Calculated properties

Within r2SCAN meta-GGA, Ta self-diffusion along the Σ7 (321)[-111] symmetric tilt grain boundary in bcc Ta (remark: this method missed its lab check; metastable, as the host can rebuild around the defect; may depend on the cell's width) is found to have a Ta self-interstitial migration energy along [14̄5] of 1.93 eV.